Computed values

* Ba3LaTe4 [Cmmm], calcium-for-barium substitution (site 1 of 2), 1 in 12: r2SCAN length of lattice vector a 9.735 angstrom, cell parameter along the b axis 13.72 angstrom, lattice parameter c 4.830 angstrom, average distance from the dopant site to its 6 nearest neighbors 3.408 angstrom, change in average atomic volume -1.445 %